Calculated properties

## MnFeB8 (110) surface (#10), 5.0 Å film
r2SCAN meta-GGA results
remark: doubtful: it includes the strain energy of another functional's geometry
surface energy: 1.88 J m-2

## RuCoSi2 (110) surface (#123), 8.1 Å film
DFT (PBEsol) results
surface energy: 1.38 J m-2

## GaTaO4 (110) surface (#141), 4.5 Å film
optB88-vdW results
remark: doubtful: it includes the strain energy of another functional's geometry
surface energy: 0.97 J m-2

## Hf2TaNbC4 (010) surface (#12), 8.1 Å film
AM05 results
remark: doubtful: it includes the strain energy of another functional's geometry
surface energy: 3.65 J m-2

## zinc-blende CdSe (110) surface (#216), 11.0 Å film
DFT (PBE) results
surface energy: 0.28 J m-2

## PdPtGeSi (Pmn21), (100) surface, 7.1 Å film
rev-vdW-DF2 results
remark: doubtful: it includes the strain energy of another functional's geometry
surface energy: 1.54 J m-2

## galena (PbS), (110) surface, 14.6 Å film
DFT (PBEsol) results
surface energy: 0.51 J m-2

## TiGeSi (110) surface (#22), 4.2 Å film
DFT (PBEsol) results
surface energy: 1.94 J m-2

## MnP-type PtSi (001) surface, 9.0 Å film
PET-OMat-S (machine-learned potential) results
surface energy: 1.36 J m-2

## SnS2 (110) surface (#122), 11.7 Å film
DFT (PBEsol) results
surface energy: 0.60 J m-2

## TlSe-type InTlTe2 (101) surface, 8.1 Å film
DFT (PBEsol) results
remark: doubtful: the cells may differ in a second way, such as a distortion that only some of them made, so their differences needn't come from the stated change
surface energy: 0.00 J m-2

## trigonal Te (10-11) surface, 11.6 Å film
DFT (PBE) results
surface energy: 0.46 J m-2

## CaCdF4 (P4/mmm), (101) surface, 9.5 Å film
DFT (PBE) results
surface energy: 0.34 J m-2

## β-Si3N4 (0001) surface (#176), 4.4 Å film
DFT-LDA results
remark: doubtful: it includes the strain energy of another functional's geometry
surface energy: 3.22 J m-2
expt.: Si3N4 (phase not stated): mean surface energy 1.8 J/m² (clean powder)

## InCu3O2 (0001) surface (#166), 13.0 Å film
DFT (PBEsol) results
surface energy: 0.10 J m-2

## Ca2Sn (001) surface (#62), 19.2 Å film
r2SCAN meta-GGA results
remark: doubtful: it includes the strain energy of another functional's geometry
surface energy: 1.10 J m-2

## Mo (001) surface (#229), 15.8 Å film
r2SCAN meta-GGA results
remark: doubtful: it includes the strain energy of another functional's geometry
surface energy: 3.48 J m-2
expt.: Mo (bcc, Im-3m): mean surface energy 2.2 J/m²

## moganite (SiO2) (C2/c), (001) surface, 13.7 Å film
SevenNet-0 (machine-learned potential) results
surface energy: 1.96 J m-2
expt.: SiO2 (amorphous): mean surface energy 0.259 J/m² (296 K, surface enthalpy, dried precipitated silica gel, heat of solution calorimetry)

## WMoN2 (100) surface (#44), 8.5 Å film
DFT (PBEsol) results
surface energy: 2.15 J m-2

## TiSnS4 (110) surface (#74), 7.5 Å film
DFT (PBEsol) results
surface energy: 0.36 J m-2

## InGaSb2 (11-20) surface (#156), 4.4 Å film
PET-MAD-S 1.6 (machine-learned potential) results
surface energy: 0.39 J m-2

## C2Si (11-20) surface (#156), 8.8 Å film
MACE-MPA-0 (machine-learned potential) results
surface energy: 1.18 J m-2

## CrTaO4 (I41md), (110) surface, 9.3 Å film
DFT (PBE) results
remark: doubtful: it includes the strain energy of another functional's geometry
surface energy: 1.13 J m-2

## Rh2O3 (R-3c), (0001) surface, 7.0 Å film
r2SCAN meta-GGA results
remark: doubtful: it includes the strain energy of another functional's geometry
surface energy: 1.58 J m-2